Computed values

With r2SCAN, we obtain for an In atom (with a share of the trapped electrons; neighbours O at 2.16, 2.27, 2.27 and 2.36 Å; nearest metal In at 3.04 Å; 1.6 Å from the defect) at an O vacancy with one H 2.3 Å away (charge -1; as H on metal; the missing O was bonded to 2 In and 1 Zn; the metals nearest to the vacant site are In at 1.6 Å, In at 1.8 Å, Zn at 2.3 Å, Zn at 2.8 Å and Zn at 3.3 Å) in amorphous In-Ga-Zn-O (In:Ga:Zn = 2:1:2) (remark: such values missed their lab check, which had only other elements; a learned potential made the glass; metals trap two of the electrons, and in HSE06 such forms are almost never as stable as charge +1) a quadrupole coupling C_Q of ¹¹⁵In of -144 MHz and a field-gradient asymmetry η of 0.48.
Calculations on the reaction MoO2(acac)2* + H* → MoO2(acac)* + Hacac* on Mo(321) precovered with 7.8 H per nm² (1.67 nm² cell, Hacac: acetylacetone (enol), acac: acetylacetonate) with optB88-vdW//rev-vdW-DF2 (remark: the same calculation in rev-vdW-DF2 missed its lab check on clean surfaces' barriers; the barrier may be far too high, as the path may not begin at the reactant's lowest pose; the clean surface was searched harder than the layer; DFT didn't follow the whole path; the clean surface's cell may differ in width; the clean surface's value is doubtful; it binds differently on the clean surface) yield an energy of the transition state less that on the clean surface, both relative to the gas of 0.56 eV.
With RPBE-D3(0) on r²SCAN+rVV10 geometries, we obtain for one H2 molecule on suspended single-layer 1H-MoTe2 containing one Te vacancy on its upper side (remark: r2SCAN+rVV10 missed its lab check on the few such cases measured; the molecule can also react with the sheet) an adsorption energy (in its physisorption well on the upper side, negative if bound) of -0.107 eV.
Calculations on a technetium atom occupying a gallium lattice site in InGaZnO4 (P2/m) (Ga and Zn ordered in rows, charge +1, spin 3/2, about Cs symmetry, nucleus: O with 1 Ga at 1.87 Å, 1 Tc at 1.96 Å and 1 Zn at 2.05 Å, 1.96 Å from the atom with the most spin, mean of 2 alike) with r²SCAN on HSE06 geometries (remark: in a test radical the isotropic part was over 25% off the all-electron value) yield an isotropic ¹⁷O hyperfine coupling a of -20.9 MHz and an axial ¹⁷O hyperfine coupling b (A∥ = a + 2b) of 3.98 MHz.
With LC-ωPBE-D3(BJ)/SMD//B3LYP-D4, we obtain for hydrolytic cleavage of the silicon–oxygen bond of the SiO2 model compound Si(OH)F2-OSiH3 by H2O in an aqueous medium (no additional explicit H2O molecules, 1 mol/L etchant, associative route) (remark: this method missed its lab check) a Gibbs energy barrier at 25 °C (largest rise from the reactants or any minimum reached first) of 118.7 kJ/mol and a log10 of the Eyring rate per bond in s⁻¹ (25 °C, in pure water) of -8.0.
Calculations on a silicon atom occupying an aluminum lattice site in sapphire (Al2O3) (total spin moment of 1 μB in the 0 charge state and 0 μB in the -1 charge state, with a metastable structure in the 0 charge state) with DD-r²SCAN (remark: it has rearranged away from the named sites; one charge is never the lowest (negative U); such values missed their lab check) yield a vertical emission energy if radiative (electron capture at charge 0) of 0.96 eV, a vertical photoionization energy (electron release from charge -1) of 5.25 eV, a vertical emission energy if radiative (hole capture at charge -1) of 4.90 eV and a vertical photoionization energy (hole release from charge 0) of 9.19 eV.
With r²SCAN+rVV10 on rescaled rev-vdW-DF2 geometries, we obtain for Rh substituted for one Si atom 2.7 Å below the Si-terminated hexagonal MoSi2(10-11) surface (remark: the same calculation in rev-vdW-DF2 missed its lab check on pure metals) a substitution energy (Rh taken from solid Rh, Si returned to solid Si) of 0.97 eV and a segregation energy (from the like site 4.5 Å deep, negative if this site is favored) of -0.59 eV.
With r2SCAN, we obtain for intergranular diffusion of Co along the Σ5 (310)[001] symmetrical tilt boundary in fcc Rh (remark: this method missed its lab check; may depend on the cell's width) an activation energy including any defect formation (along [001]) of 1.90 eV, an activation energy including any defect formation (along [1-30]) of 1.49 eV, an activation energy in the easiest direction minus the bulk's of -1.95 eV and an activation energy in the easiest direction minus the bulk's, plus the segregation energy of -2.08 eV.
Calculations on hafnium interstitial in amorphous W2C (starting positions at the largest voids, after relaxation, mean over sites) with r2SCAN (remark: not checked against measurements; a learned potential made the glass; an estimate, as the glass settled further at some sites; the glass settled further at some sites) yield a solution energy (against bulk Hf) of -0.01 eV.
Calculations on a recoiling Ga atom in GaP (F-43m) (bonded to 4 P, 144-atom cell at 0 K, kicked about 3° off [100], 53° from pointing at a bonded neighbour, on a line that passes 1.8 Å from the P atom 4.2 Å ahead, one trajectory after a recoil of 18.8 eV) with r²SCAN molecular dynamics yield a potential energy over the perfect crystal's (at 654.04 fs) of 10.86 eV.
With PBEsol on HSE06 geometries, we obtain for a niobium atom occupying a zirconium lattice site adjacent to a missing oxygen atom in m-ZrO2 (charge 0, spin 1/2, on the O site with 4 Zr at a mean 2.21 Å, about C1 symmetry, nucleus: Zr with 6 O at 2.04 to 2.25 Å, 3.46 Å from the atom with the most spin) (remark: hardly checked against measurements for such a metal; the isotropic part is numerically unsure by about 3 MHz; the isotropic part lacks core polarization) an isotropic ⁹¹Zr hyperfine coupling a of 3.97 MHz.
Calculations on Au on Ta's site in amorphous Ta39Al14N47 (mean over sites) with PBEsol on r²SCAN geometries (remark: not checked against measurements; a learned potential made the glass; some hops don't start from their lowest state; sites were chosen for an easy hop of the host's atom) yield a barrier to hop into a neighbouring Ta vacancy of 0.62 eV.
With HSE06 on r²SCAN+rVV10 geometries, we obtain for Mg-Hf codoped zincblende AlN with 25% and 25% of the cations replaced, respectively (0 GPa, Al24Mg12Hf12N48 quasirandom supercell, single configuration) (remark: not checked against measurements) an energy relative to the wurtzite phase of 179.6 meV per formula unit.
With harmonic transition-state theory on optB88-vdW//rev-vdW-DF2, we obtain for the reaction Ni(tmeda)Cl2* → Ni(tmeda)Cl* + Cl* on Al/Ni-terminated NiAl(110) precovered with 6.1 Cl per nm² (1.64 nm² cell, tmeda: tetramethylethylenediamine) (remark: the same calculation in rev-vdW-DF2 missed its lab check on clean surfaces' barriers; the barrier may be too high, as the path starts above the reactants' lowest state; the layer rearranges into a higher form than its reference, and a lower one may exist; the search may have missed a lower arrangement of the layer; any barrier to entering the layer is left out; no saddle was found on the path; may be too fast, as any rise to the separated fragments isn't counted) a log10 of the reaction probability per collision from the gas (300 °C, if the layer doesn't block it) of 0.0.
With RPBE on rescaled rev-vdW-DF2 geometries, we obtain for subsurface interstitial S under the Si/Ti-terminated Ti5Si3(0001) surface (2.1 S atoms/nm², most stable site 2.15 to 4.3 Å deep) (remark: the same calculation in rev-vdW-DF2 missed its lab check on pure metals) an absorption energy (S taken from gaseous H2S minus H2, negative if exothermic) of -2.30 eV and an energy relative to S on the surface of 0.37 eV.
Calculations on a lone Co adatom on the Mo-alloyed Ta(110) surface, with Mo in 25% of top-layer sites with r²SCAN+rVV10 (remark: not checked against measurements; functionals disagree on its spin; the added element's arrangement is assumed) yield a hopping diffusion barrier in the easiest direction of 0.631 eV and a barrier for exchange with a surface atom of 1.294 eV.